SCl2 (P212121) by r2SCAN+rVV10 → pressure coefficient of the band gap dE_g/dP -10.0 meV/GPa, computed V(dE_g/dV) 0.11 eV, computed V(∂Eg^dir/∂V) 0.12 eV, hydrostatic bulk modulus 11.3 GPa
K2C6O4Br2·2H2O (P21/c) by hybrid DFT (HSE06) → computed band gap 2.28 eV
Ra2UPuO6 (Fm-3m) by r2SCAN+U → volume per atom 18.0 Å3/atom
KBa2Ga2F11 (I4/mmm) by DFT (r2SCAN) → computed direct gap Eg^dir 7.33 eV